DFT results

## reaction in which the OH⁻ anion, accompanied by the N(CH3)4⁺ cation, splits the Si–C bond of SiF3–CH3 (a cluster model of a low-permittivity organosilicate) in water, 3 further explicit waters, etchant at 1 mol/L, its parts already together, associative path
ωB97M-V/SMD//B3LYP-D4 results
remark: this method missed its lab check
G_rel of the reactant complex (RC) at 25 °C, with the infinitely separated reactants set to zero: 33.1 kJ/mol
free energy of TS1 (Si–O formation with H transfer) relative to the isolated reactants at 25 °C: 38.0 kJ/mol
ΔG(INT) vs. separated reactants (adduct, 25 °C): -54.7 kJ/mol
Gibbs energy of the second transition state relative to the separated reactants (Si-O forms, Si-C breaks and H transfer, 25 °C): 91.1 kJ/mol
Gibbs free energy of the product complex relative to the separated reactants at 25 °C: -155.0 kJ/mol

## the aqueous cleavage of the Si-H bond of Si(SiH3)(OH)2-H (a cluster model of silicon) by OH⁻, 3 further explicit waters, etchant at 1 mol/L, associative path
PBE0-D3(BJ)/SMD//B3LYP-D4 results
remark: this method missed its lab check
G_rel of the reactant complex (RC) at 25 °C, with the infinitely separated reactants set to zero: -13.7 kJ/mol
first transition-state free energy referenced to the reactants at infinite separation (silicon–oxygen bond formation, 25 °C): 35.5 kJ/mol
free-energy difference at 25 °C (first intermediate, an adduct, minus separated reactants): 12.9 kJ/mol
ΔG of TS2 vs. separated reactants (Si–H cleavage, 25 °C): 27.3 kJ/mol
ΔG of the second intermediate vs. separated reactants (bond broken, new group bound to the center, 25 °C): -0.7 kJ/mol
Gibbs free energy of TS3 (H transfer) relative to the separated reactants at 25 °C: 3.6 kJ/mol

## the aqueous cleavage of the Ga-P bond of Ga(OH)2(H2O)-PH2 (a cluster model of GaP) by water, 2 further explicit waters, in pure water, hydrolysis
DLPNO-CCSD(T)/CBS//B3LYP-D4 plus ωB97M-V/SMD solvation results
remark: this method missed its lab check; includes the metal's uptake of water; the metal may hold too few waters
G_rel of the reactant complex (RC) at 25 °C, with the infinitely separated reactants set to zero: 4.9 kJ/mol
Gibbs free energy of the first transition state (H transfer) relative to the separated reactants at 25 °C: 76.2 kJ/mol
Gibbs free energy of the intermediate (bond intact, no new ligand other than water on the metal) relative to the separated reactants at 25 °C: 23.2 kJ/mol
Gibbs free energy of the product complex relative to the separated reactants at 25 °C: -0.4 kJ/mol

## HF2⁻-induced Si–Si bond breaking in water at a SiH2-Si edge position of the H-passivated Si10 cage mimicking Si(100), 3 further explicit waters, etchant at 1 mol/L, associative path
PBE0-D3(BJ)/SMD//B3LYP-D4 results
remark: this method missed its lab check
G_rel of the reactant complex (RC) at 25 °C, with the infinitely separated reactants set to zero: 26.9 kJ/mol
Gibbs energy change at 25 °C on going from the separated reactants to transition state 1 (Si-F formation accompanied by 2 H transfers): 70.9 kJ/mol
free-energy difference at 25 °C (first intermediate, an adduct, minus separated reactants): 55.9 kJ/mol
ΔG of the second intermediate vs. separated reactants (bond broken, new group bound to the center, 25 °C): 86.2 kJ/mol
Gibbs free energy of TS3 (H transfer) relative to the separated reactants at 25 °C: 86.1 kJ/mol
Gibbs free energy of the product complex relative to the separated reactants at 25 °C: -19.7 kJ/mol

## the aqueous cleavage of the Si-H bond of SiH(SiH3)2-H (a cluster model of silicon) by water (helped by NH3), 3 further explicit waters, etchant at 1 mol/L, associative path
LC-ωPBE-D3(BJ)/SMD//B3LYP-D4 results
remark: this method missed its lab check
G_rel of the reactant complex (RC) at 25 °C, with the infinitely separated reactants set to zero: 26.1 kJ/mol
free energy of TS1 (Si–O formation with H transfer) relative to the isolated reactants at 25 °C: 78.1 kJ/mol
ΔG(INT) vs. separated reactants (adduct, 25 °C): 74.0 kJ/mol
ΔG(separated reactants → TS2) for Si–H bond cleavage with transfer of H at 25 °C: 91.5 kJ/mol
Gibbs free energy of the product complex relative to the separated reactants at 25 °C: -24.3 kJ/mol

## Si–O bond cleavage in Si(OH)3-OTi(OH)3 (titanium silicate cluster model) by OH⁻ in aqueous solution, 3 further explicit waters, etchant at 1 mol/L, associative path
r2SCAN-D4/SMD//B3LYP-D4 results
remark: this method missed its lab check; includes the metal's uptake of water; the metal may hold too few waters; forms with a further bridge, which can be much lower, were left out
G_rel of the reactant complex (RC) at 25 °C, with the infinitely separated reactants set to zero: -60.2 kJ/mol
Gibbs energy change at 25 °C on going from the separated reactants to transition state 1 (Si-O formation accompanied by 2 H transfers): 12.8 kJ/mol
ΔG(INT) vs. separated reactants (adduct, 25 °C): -6.9 kJ/mol
ΔG of TS2 vs. separated reactants (Si–O cleavage, 25 °C): 5.5 kJ/mol
Gibbs free energy of the product complex relative to the separated reactants at 25 °C: -37.2 kJ/mol

## HF-induced splitting of TiF3-OTi(OH)3 (TiO2 model cluster) at its Ti–O bond with H3O⁺ as co-reactant under aqueous conditions, 3 further explicit waters, etchant at 1 mol/L, its parts already together, a path on which the metal first binds the new group
PBE0-D3(BJ)/SMD//B3LYP-D4 results
remark: this method missed its lab check; includes the metal's uptake of water; the metal may hold too few waters; forms with a further bridge, which can be much lower, were left out
G_rel of the reactant complex (RC) at 25 °C, with the infinitely separated reactants set to zero: -22.5 kJ/mol
free energy of TS1 (Ti–F formation with H transfer) relative to the isolated reactants at 25 °C: -4.9 kJ/mol
Gibbs free energy of the intermediate (bond intact, new non-water ligand on the metal) relative to the separated reactants at 25 °C: -49.5 kJ/mol
ΔG of TS2 vs. separated reactants (Ti–O cleavage, 25 °C): -8.2 kJ/mol
Gibbs free energy of the product complex relative to the separated reactants at 25 °C: -24.1 kJ/mol

## Si-H bond cleavage in SiH(SiH3)2-H (Si cluster model) by aqueous F⁻, 4 further explicit waters, etchant at 1 mol/L, associative path
LC-ωPBE-D3(BJ)/SMD//B3LYP-D4 results
remark: this method missed its lab check
G_rel of the reactant complex (RC) at 25 °C, with the infinitely separated reactants set to zero: 29.1 kJ/mol
first transition-state free energy referenced to the reactants at infinite separation (silicon–fluorine bond formation, 25 °C): 72.7 kJ/mol
ΔG(INT) vs. separated reactants (adduct, 25 °C): 60.5 kJ/mol
ΔG(separated reactants → TS2) for Si–H bond cleavage with transfer of H at 25 °C: 115.6 kJ/mol
Gibbs free energy of the product complex relative to the separated reactants at 25 °C: 3.0 kJ/mol

## aqueous cleavage of the In-O bond of In(OH)2(H2O)-OZn(OH)(H2O)2 (a cluster model of an oxide of In, Ga, Zn or Sn, such as IGZO or ITO) by water, 3 further explicit waters, in pure water, hydrolysis
ωB97M-V/C-PCM//B3LYP-D4 results
remark: this method missed its lab check; includes the metal's uptake of water; the metal may hold too few waters; forms with a further bridge, which can be much lower, were left out
G_rel of the reactant complex (RC) at 25 °C, with the infinitely separated reactants set to zero: -26.3 kJ/mol
G(TS) − ΣG(isolated reactants) for In–O bond cleavage at 25 °C: 21.4 kJ/mol
Gibbs free energy of the product complex relative to the separated reactants at 25 °C: 8.7 kJ/mol

## the aqueous cleavage of the Si-O bond of Si(OSiH3)(OH)2-OSiH3 (a cluster model of SiO2) by water (helped by ethylenediamine), 3 further explicit waters, etchant at 1 mol/L, associative path
ωB97M-V/C-PCM//B3LYP-D4 results
remark: this method missed its lab check
G_rel of the reactant complex (RC) at 25 °C, with the infinitely separated reactants set to zero: 4.2 kJ/mol
Gibbs energy change at 25 °C on going from the separated reactants to transition state 1 (Si-O formation accompanied by 2 H transfers): 44.6 kJ/mol
ΔG(INT) vs. separated reactants (adduct, 25 °C): 21.5 kJ/mol
ΔG of TS2 vs. separated reactants (Si–O cleavage, 25 °C): 54.0 kJ/mol
Gibbs free energy of the product complex relative to the separated reactants at 25 °C: 9.2 kJ/mol

## the aqueous cleavage of the Si-N bond of Si(NH2)3-N(SiH3)2 (a cluster model of silicon nitride) by HF2⁻, 3 further explicit waters, etchant at 1 mol/L, associative path
r2SCAN-D4/SMD//B3LYP-D4 results
remark: this method missed its lab check
G_rel of the reactant complex (RC) at 25 °C, with the infinitely separated reactants set to zero: 13.3 kJ/mol
first transition-state free energy referenced to the reactants at infinite separation (silicon–fluorine bond formation, 25 °C): 30.1 kJ/mol
ΔG(INT) vs. separated reactants (adduct, 25 °C): -16.1 kJ/mol
Gibbs free energy ΔG at 25 °C of the second transition state, in which the Si–N bond breaks and H is transferred, referenced to infinitely separated reactants: 61.4 kJ/mol
Gibbs free energy of the product complex relative to the separated reactants at 25 °C: -38.4 kJ/mol

## the aqueous cleavage of the Si-O bond of Si(OSiH3)2(OH)-OSiH3 (a cluster model of SiO2) by water (helped by F⁻), 3 further explicit waters, etchant at 1 mol/L, associative path
ωB97M-V/SMD//B3LYP-D4 results
remark: this method missed its lab check
G_rel of the reactant complex (RC) at 25 °C, with the infinitely separated reactants set to zero: 20.8 kJ/mol
first transition-state free energy referenced to the reactants at infinite separation (silicon–oxygen bond formation, 25 °C): 55.5 kJ/mol
free-energy difference at 25 °C (first intermediate, an adduct, minus separated reactants): 51.0 kJ/mol
free energy of the second transition state (2 hydrogen transfers) with respect to the isolated reactants at 25 °C: 70.1 kJ/mol
ΔG(separated reactants → adduct Int2) at 25 °C: 59.2 kJ/mol
relative free energy ΔG of the adduct INT3 at 25 °C with the separated reactants as reference: 62.4 kJ/mol

## the aqueous cleavage of the Si-O bond of SiF2-O in the ring SiF2O(SiH2O)4 (a cluster model of SiO2) by HF2⁻, 3 further explicit waters, etchant at 1 mol/L, associative path
PBE0-D3(BJ)/SMD//B3LYP-D4 results
remark: this method missed its lab check
G_rel of the reactant complex (RC) at 25 °C, with the infinitely separated reactants set to zero: 27.3 kJ/mol
first transition-state free energy referenced to the reactants at infinite separation (silicon–fluorine bond formation, 25 °C): 34.0 kJ/mol
free-energy difference at 25 °C (first intermediate, an adduct, minus separated reactants): 2.5 kJ/mol
ΔG(separated reactants → TS2) for Si–F bond formation with transfer of H at 25 °C: 33.9 kJ/mol
ΔG(separated reactants → adduct Int2) at 25 °C: 8.0 kJ/mol
relative free energy ΔG of the adduct INT3 at 25 °C with the separated reactants as reference: 1.3 kJ/mol

## aqueous silicon nitride etch step in which water breaks the Si-N bond of the model cluster Si(OH)3-NH2 with the help of F⁻, 3 further explicit waters, etchant at 1 mol/L, associative path
r2SCAN-D4/SMD//B3LYP-D4 results
remark: this method missed its lab check
G_rel of the reactant complex (RC) at 25 °C, with the infinitely separated reactants set to zero: 1.0 kJ/mol
first transition-state free energy referenced to the reactants at infinite separation (silicon–oxygen bond formation, 25 °C): 43.2 kJ/mol
ΔG(INT) vs. separated reactants (adduct, 25 °C): 37.7 kJ/mol
Gibbs free energy ΔG at 25 °C of the second transition state, in which the Si–N bond breaks and H is transferred, referenced to infinitely separated reactants: 49.2 kJ/mol
Gibbs free energy of the product complex relative to the separated reactants at 25 °C: -50.1 kJ/mol

## Si–N bond cleavage in Si(NH2)3-NHCH3 (a cluster model of SiCN) by F⁻ in aqueous solution, 3 further explicit waters, etchant at 1 mol/L, associative path
LC-ωPBE-D3(BJ)/SMD//B3LYP-D4 results
remark: this method missed its lab check
G_rel of the reactant complex (RC) at 25 °C, with the infinitely separated reactants set to zero: 28.8 kJ/mol
first transition-state free energy referenced to the reactants at infinite separation (silicon–fluorine bond formation, 25 °C): 80.3 kJ/mol
free-energy difference at 25 °C (first intermediate, an adduct, minus separated reactants): 62.2 kJ/mol
ΔG(separated reactants → adduct Int2) at 25 °C: 38.6 kJ/mol
ΔG‡ for Si-N bond cleavage via TS3 measured from the separated reactants at 25 °C: 65.3 kJ/mol
Gibbs free energy of the product complex relative to the separated reactants at 25 °C: 10.9 kJ/mol

## Si-C bond breaking in the Si(OH)2F-CH2SiH3 model cluster for SiC or SiCO (etch species: HF2⁻, solvent: water), 3 further explicit waters, etchant at 1 mol/L, associative path
LC-ωPBE-D3(BJ)/SMD//B3LYP-D4 results
remark: this method missed its lab check
G_rel of the reactant complex (RC) at 25 °C, with the infinitely separated reactants set to zero: 14.6 kJ/mol
free energy of TS1 (Si–F formation with H transfer) relative to the isolated reactants at 25 °C: 71.5 kJ/mol
ΔG(INT) vs. separated reactants (adduct, 25 °C): 28.6 kJ/mol
ΔG‡(TS2) with respect to the separated reactants for Si–C scission with H transfer at 25 °C: 143.1 kJ/mol
Gibbs free energy of the product complex relative to the separated reactants at 25 °C: -82.0 kJ/mol

## aqueous cleavage of the Si-O bond of Si(CH3)3-OSi(OH)3 (a cluster model of a silylated oxide or low-k film) by HF with H3O⁺, 3 further explicit waters, etchant at 1 mol/L, its parts already together, direct path with no adduct
r2SCAN-D4/SMD//B3LYP-D4 results
remark: this method missed its lab check
G_rel of the reactant complex (RC) at 25 °C, with the infinitely separated reactants set to zero: 19.5 kJ/mol
ΔG(TS) vs. isolated reactants at 25 °C (Si–F formation, Si–O scission, 3 H transfers): 95.6 kJ/mol
Gibbs free energy of the product complex relative to the separated reactants at 25 °C: 10.6 kJ/mol

## aqueous-phase scission by H3PO4 of the Ga–O linkage in the [Ga(OH)3–OSi(OH)3]⁻ cluster representing a silicate of gallium, 3 further explicit waters, etchant at 1 mol/L, a path on which the metal first binds the new group
ωB97M-V/C-PCM//B3LYP-D4 results
remark: this method missed its lab check; includes the metal's uptake of water; the metal may hold too few waters; forms with a further bridge, which can be much lower, were left out
G_rel of the reactant complex (RC) at 25 °C, with the infinitely separated reactants set to zero: -30.5 kJ/mol
first transition-state free energy referenced to the reactants at infinite separation (gallium–oxygen bond formation, 25 °C): -1.3 kJ/mol
G_rel of the 1st intermediate (intact bond, new metal-bound group other than H2O, T = 25 °C, referenced to separated reactants): -55.0 kJ/mol
TS2 free energy referenced to the free reactants (H-transfer step, T = 25 °C): -12.3 kJ/mol
Gibbs energy of the 2nd intermediate with respect to the infinitely separated reactants at 25 °C (bond retained, new group other than water coordinated to the metal): -21.2 kJ/mol
Gibbs free energy of the product complex relative to the separated reactants at 25 °C: -28.0 kJ/mol

## the aqueous cleavage of the Ge-Si bond of GeF3-SiH3 (a cluster model of SiGe) by water, 3 further explicit waters, in pure water, associative path
ωB97M-V/C-PCM//B3LYP-D4 results
remark: this method missed its lab check
G_rel of the reactant complex (RC) at 25 °C, with the infinitely separated reactants set to zero: 5.8 kJ/mol
ΔG(INT) vs. separated reactants (adduct, 25 °C): 9.5 kJ/mol
relative Gibbs energy of TS2 at 25 °C (Ge-Si cleavage and 2 H transfers, separated reactants set to zero): 193.1 kJ/mol
Gibbs free energy of the product complex relative to the separated reactants at 25 °C: 8.7 kJ/mol

## aqueous cleavage of the Al-O bond of [Al(OH)3-OSi(OH)3]⁻ (a cluster model of a silicate of Al) by F⁻, 3 further explicit waters, etchant at 1 mol/L, a path on which the metal first binds the new group
PBE0-D3(BJ)/SMD//B3LYP-D4 results
remark: this method missed its lab check; continuum solvation is poor at so high a charge; includes the metal's uptake of water; the metal may hold too few waters; forms with a further bridge, which can be much lower, were left out
G_rel of the reactant complex (RC) at 25 °C, with the infinitely separated reactants set to zero: 16.4 kJ/mol
first transition-state free energy referenced to the reactants at infinite separation (aluminum–fluorine bond formation, 25 °C): 39.2 kJ/mol
Gibbs free energy of the intermediate (bond intact, new non-water ligand on the metal) relative to the separated reactants at 25 °C: 19.3 kJ/mol
ΔG of TS2 vs. separated reactants (Al–O cleavage, 25 °C): 52.2 kJ/mol
Gibbs free energy of the product complex relative to the separated reactants at 25 °C: 31.1 kJ/mol

## aqueous Si–Br bond breaking by H2O with HF as promoter in SiH(SiH3)2–Br (cluster model for Si following halogen-based etching), 3 further explicit waters, etchant at 1 mol/L, associative path
LC-ωPBE-D3(BJ)/SMD//B3LYP-D4 results
remark: this method missed its lab check
G_rel of the reactant complex (RC) at 25 °C, with the infinitely separated reactants set to zero: 30.6 kJ/mol
ΔG(INT) vs. separated reactants (adduct, 25 °C): 24.9 kJ/mol
relative Gibbs energy of TS2 at 25 °C (Si-Br cleavage and 2 H transfers, separated reactants set to zero): 22.9 kJ/mol
Gibbs free energy of the product complex relative to the separated reactants at 25 °C: 9.5 kJ/mol

## the aqueous cleavage of the Si-H bond of Si(SiH3)(SnH3)(OH)-H (a cluster model of SiGeSn) by HF, 3 further explicit waters, etchant at 1 mol/L, associative path
ωB97M-V/SMD//B3LYP-D4 results
remark: this method missed its lab check
G_rel of the reactant complex (RC) at 25 °C, with the infinitely separated reactants set to zero: 19.0 kJ/mol
Gibbs energy change at 25 °C on going from the separated reactants to transition state 1 (Si-F formation accompanied by 2 H transfers): 58.1 kJ/mol
ΔG(INT) vs. separated reactants (adduct, 25 °C): 40.6 kJ/mol
ΔG(separated reactants → TS2) for Si–H bond cleavage with transfer of H at 25 °C: 67.4 kJ/mol
Gibbs free energy of the product complex relative to the separated reactants at 25 °C: -72.0 kJ/mol

## Si(OSiH3)F2–OSiH3 + H3O⁺(aq) (Si–O acid hydrolysis, SiO2 cluster model), 3 further explicit waters, etchant at 1 mol/L, associative path
ωB97M-V/C-PCM//B3LYP-D4 results
remark: this method missed its lab check; probably too high, as the hydronium must stay beside the bond
G_rel of the reactant complex (RC) at 25 °C, with the infinitely separated reactants set to zero: 48.8 kJ/mol
first transition-state free energy referenced to the reactants at infinite separation (silicon–oxygen bond formation, 25 °C): 82.7 kJ/mol
free-energy difference at 25 °C (first intermediate, an adduct, minus separated reactants): 84.8 kJ/mol
TS2 free energy referenced to the free reactants (H-transfer step, T = 25 °C): 89.7 kJ/mol
ΔG(separated reactants → adduct Int2) at 25 °C: 85.0 kJ/mol
relative free energy ΔG of the adduct INT3 at 25 °C with the separated reactants as reference: 84.4 kJ/mol

## oxidation of the Ge–H bond in the germanium cluster model Ge(GeH3)3-H by HO2⁻ in water, 3 further explicit waters, etchant at 1 mol/L, one-step oxidation
ωB97M-V/SMD//B3LYP-D4 results
remark: this method missed its lab check
G_rel of the reactant complex (RC) at 25 °C, with the infinitely separated reactants set to zero: 14.1 kJ/mol
Gibbs free energy of the product complex relative to the separated reactants at 25 °C: -329.7 kJ/mol

## aqueous cleavage of the Si-Si bond of SiF-Si across the dimer of a nine-atom cage cut from Si(100) and capped with H (a cluster model of silicon) by water, 3 further explicit waters, in pure water, direct path with no adduct
ωB97M-V/SMD//B3LYP-D4 results
remark: this method missed its lab check
G_rel of the reactant complex (RC) at 25 °C, with the infinitely separated reactants set to zero: 22.1 kJ/mol
Gibbs free energy of TS1 (Si–O formation, Si–Si cleavage and H transfer) relative to the separated reactants at 25 °C: 81.9 kJ/mol
relative Gibbs energy ΔG of the intermediate (bond cleaved, incoming group bound to the central atom, 25 °C, separated reactants as zero): 57.8 kJ/mol
free energy of the second transition state (2 hydrogen transfers) with respect to the isolated reactants at 25 °C: 64.9 kJ/mol
Gibbs free energy of the product complex relative to the separated reactants at 25 °C: -78.5 kJ/mol

## the aqueous cleavage of the Ge-Si bond of Ge(SiH3)(OH)2-SiH3 (a cluster model of SiGe) by F⁻, 1 further explicit water, etchant at 1 mol/L, associative path
ωB97M-V/C-PCM//B3LYP-D4 results
remark: this method missed its lab check; with so few waters the separated reactants lie too high, so the etchant seems too reactive
G_rel of the reactant complex (RC) at 25 °C, with the infinitely separated reactants set to zero: -6.6 kJ/mol
first transition-state free energy referenced to the reactants at infinite separation (germanium–fluorine bond formation, 25 °C): 10.2 kJ/mol
free-energy difference at 25 °C (first intermediate, an adduct, minus separated reactants): -3.7 kJ/mol
ΔG of TS2 vs. separated reactants (Ge–Si cleavage, 25 °C): 75.9 kJ/mol
ΔG of the second intermediate vs. separated reactants (bond broken, new group bound to the center, 25 °C): 72.8 kJ/mol
Gibbs free energy of TS3 (H transfer) relative to the separated reactants at 25 °C: 79.6 kJ/mol

## Si–N bond rupture upon H2SO4 attack on the silicon nitride model compound Si(OH)3-N(SiH3)2 in aqueous media, 3 further explicit waters, etchant at 1 mol/L, its parts already together, associative path
r2SCAN-D4/SMD//B3LYP-D4 results
remark: this method missed its lab check
G_rel of the reactant complex (RC) at 25 °C, with the infinitely separated reactants set to zero: 7.7 kJ/mol
free energy of TS1 (Si–O formation with H transfer) relative to the isolated reactants at 25 °C: 45.8 kJ/mol
ΔG(INT) vs. separated reactants (adduct, 25 °C): 26.8 kJ/mol
ΔG of TS2 vs. separated reactants (Si–N cleavage, 25 °C): 34.0 kJ/mol
Gibbs free energy of the product complex relative to the separated reactants at 25 °C: -5.6 kJ/mol

## aqueous cleavage of the Si-O bond of SiF2-O in the ring SiF2O(SiH2O)3 (a cluster model of SiO2) by HF2⁻, 3 further explicit waters, etchant at 1 mol/L, associative path
r2SCAN-D4/SMD//B3LYP-D4 results
remark: this method missed its lab check
G_rel of the reactant complex (RC) at 25 °C, with the infinitely separated reactants set to zero: 11.9 kJ/mol
first transition-state free energy referenced to the reactants at infinite separation (silicon–fluorine bond formation, 25 °C): 18.9 kJ/mol
free-energy difference at 25 °C (first intermediate, an adduct, minus separated reactants): -10.4 kJ/mol
ΔG(isolated reactants → TS2) at 25 °C (Si-F formation and 2 H transfers in TS2): 10.7 kJ/mol
ΔG(separated reactants → adduct Int2) at 25 °C: -15.4 kJ/mol
relative free energy ΔG of the adduct INT3 at 25 °C with the separated reactants as reference: -15.7 kJ/mol

## the aqueous cleavage of the Al-N bond of [Al(OH)3-NH2]⁻ (a cluster model of AlN in an alkali) by H2O2 (keeping its O-O bond), 3 further explicit waters, etchant at 1 mol/L, a path on which the metal first binds the new group
DLPNO-CCSD(T)/CBS//B3LYP-D4 plus ωB97M-V/SMD solvation results
remark: this method missed its lab check; includes the metal's uptake of water; the metal may hold too few waters
G_rel of the reactant complex (RC) at 25 °C, with the infinitely separated reactants set to zero: -47.7 kJ/mol
first transition-state free energy referenced to the reactants at infinite separation (aluminum–oxygen bond formation, 25 °C): -4.1 kJ/mol
Gibbs free energy of the intermediate (bond intact, new non-water ligand on the metal) relative to the separated reactants at 25 °C: -51.7 kJ/mol
ΔG of TS2 vs. separated reactants (Al–N cleavage, 25 °C): -39.5 kJ/mol
Gibbs free energy of the product complex relative to the separated reactants at 25 °C: -59.2 kJ/mol

## Si-O bond-breaking step in wet etching of low-k SiCOH (modeled by the Si(OSiH3)2(CH3)-OSiH3 cluster) by aqueous H2F3⁻, 3 further explicit waters, etchant at 1 mol/L, associative path
LC-ωPBE-D3(BJ)/SMD//B3LYP-D4 results
remark: this method missed its lab check
G_rel of the reactant complex (RC) at 25 °C, with the infinitely separated reactants set to zero: 36.6 kJ/mol
first transition-state free energy referenced to the reactants at infinite separation (silicon–fluorine bond formation, 25 °C): 78.1 kJ/mol
ΔG(INT) vs. separated reactants (adduct, 25 °C): 69.2 kJ/mol
Gibbs free energy of the product complex relative to the separated reactants at 25 °C: 33.6 kJ/mol

## Si-N bond breaking by H2O (H3PO4-assisted, aqueous, Si3N4 cluster model Si(NH2)3-NH2), 3 further explicit waters, etchant at 1 mol/L, associative path
DLPNO-CCSD(T)/CBS//B3LYP-D4 plus ωB97M-V/SMD solvation results
remark: this method missed its lab check
G_rel of the reactant complex (RC) at 25 °C, with the infinitely separated reactants set to zero: -16.6 kJ/mol
first transition-state free energy referenced to the reactants at infinite separation (silicon–oxygen bond formation, 25 °C): 27.7 kJ/mol
free-energy difference at 25 °C (first intermediate, an adduct, minus separated reactants): -14.3 kJ/mol
TS2 free energy referenced to the free reactants (H-transfer step, T = 25 °C): 4.1 kJ/mol
ΔG(separated reactants → adduct Int2) at 25 °C: -5.0 kJ/mol
relative free energy ΔG of the adduct INT3 at 25 °C with the separated reactants as reference: -68.0 kJ/mol

## aqueous Si-Si bond oxidation reaction SiH2(SiH3)-SiH3 + H2O2 (cluster model of silicon), 3 further explicit waters, etchant at 1 mol/L, multistep oxidation
LC-ωPBE-D3(BJ)/SMD//B3LYP-D4 results
remark: this method missed its lab check
G_rel of the reactant complex (RC) at 25 °C, with the infinitely separated reactants set to zero: 30.4 kJ/mol
Gibbs energy change at 25 °C on going from the separated reactants to transition state 1 (Si-O formation accompanied by 2 H transfers): 112.9 kJ/mol
Gibbs energy of the uncleaved intermediate referenced to infinitely separated reactants at 25 °C: 114.9 kJ/mol
Gibbs free energy of TS2 (Si–O formation, Si–Si and O–O cleavage, H transfer) relative to the separated reactants at 25 °C: 153.9 kJ/mol
Gibbs free energy of the product complex relative to the separated reactants at 25 °C: -452.4 kJ/mol